| Compound | Symmetry | System | Theory | Remark | Result |
|---|---|---|---|---|---|
| α-quartz SiO2 | P3221 | interstitial Ir, charge +1, spin 1, about C2 symmetry, nucleus: O with 2 Si at 1.66 to 1.67 Å and 1 Ir at 2.08 Å, 2.08 Å from the atom with the most spin, mean of 2 alike | r²SCAN on HSE06 geometries | in a test radical the isotropic part was over 25% off the all-electron value | ¹⁷O A$_{iso}$ -0.20 MHz; ¹⁷O anisotropic HFCC A$_{aniso}$ (A∥ = A$_{iso}$ + 2A_aniso) -0.80 MHz |
| monoclinic HfO2 | P21/c | Co on Hf's site, charge -2, spin 3/2, about C1 symmetry, nucleus: O with 3 Hf at 2.10 to 2.19 Å and 1 Co at 2.22 Å, 2.22 Å from the atom with the most spin | PBEsol on HSE06 geometries | - | ¹⁷O A$_{iso}$ -11.0 MHz; ¹⁷O anisotropic HFCC A$_{aniso}$ (A∥ = A$_{iso}$ + 2A_aniso) -2.66 MHz; e²qQ/h for ¹⁷O -0.80 MHz; spin density integrated over the atom's Voronoi cell 0.040 electrons |